Simulation summary

Within TM, substitutional I on the Se site (I_Se) (site 4 of 7) in trigonal NbW3Se7Te in P3m1 (1 out of 21) (remark: doubtful: it includes the strain energy of another functional's geometry) is found to have a substitution energy of 0.19 eV.
Within WC, a (110)-oriented slab of ordered NbW0.5Mo0.5 (with a thickness of about 9 Å) is found to have a work function of 4.82 eV.
Within PBEsol, the rhombohedral Ru2Ni3Cu2(11-20) surface in R3m (d_slab = 5.2 Å) is found to have a surface energy of 2.57 J/m2.
Within SCAN+rVV10, a (100)-oriented slab of AgBS2 (slab thickness of about 13 Å, indexed in the ordered cell, S atoms nearest the surface replaced with Se) is found to have an electron affinity of 4.21 eV.
Within PBEsol, a neutral Se-on-Ge antisite (next to 1 S) in Ge6SSeTe4 in Pm (24-atom cell, from the pure elements) is found to have a defect formation energy of 0.80 eV.
Within r2SCAN, C substituting for B in Mg2CrRh5B2 in P4/mbm (1 in 8) (remark: not the ground state) is found to have a substitution energy of 1.83 eV.
orthorhombic MnFePd2PtNi3 in Pmmm was studied in PBEsol, where its volume equals 12.5 Å³/atom.
Ca2Nb4Ir3Pt in Amm2 was studied in PET-OMAD-S (machine-learned potential), where its volume equals 20.4 Å³/atom.
Within r2SCAN, tetragonal Y2CuNi3Ge4 in P-4m2 is found to have a density of states within about 0.4 eV of the Fermi level of 0.422 states/eV per atom.
A neutral Tl vacancy (V_Tl) in rhombohedral Na2LiTlCl6 in R3 (40-site supercell) was studied in r²SCAN+D3(BJ)-ATM, where its net spin moment of the cell equals 3 μB and its largest spin moment on one atom equals 0.438 μB.
Substitutional Fe on the Co site (Fe_Co) (site 3 of 3) in rhombohedral IrCo7Si8 in R3 (1 out of 14) was studied in PBEsol, where its substitution energy equals 0.28 eV.
Ru substituting for Co in FeCoNiGa in I-4m2 (1 in 8) was studied in PBEsol, where its density of states within about 0.4 eV of the Fermi level equals 0.703 states/eV per atom, its spin polarisation near the Fermi level equals -40.65 %, its net spin moment of the cell equals 31.53 μB and its largest spin moment on one atom equals 2.708 μB.
Substitutional Be on the Ge site (Be_Ge) in tetragonal Hf3Ge2 in P4/mbm (1 out of 12) was studied in r²SCAN+SOC, where its density of states within about 0.4 eV of the Fermi level equals 0.638 states/eV per atom.
monoclinic HfSSe in C2/c was studied in LDA, where its hole mass (harmonic mean over directions) equals 0.280 m_e.
Within OFR2, L21 TaCo2Al (remark: doubtful: it includes the strain energy of another functional's geometry) is found to have an energy of formation of -0.51 eV/atom.
Substitutional Fe on the Si site (Fe_Si) (site 2 of 3) in HP2-SiS2 in P21/c (1 out of 12) was studied in BEEF-vdW, where its computed widest gap near the Fermi level equals 0.657 eV and its computed gap between filled and empty levels equals 0.510 eV.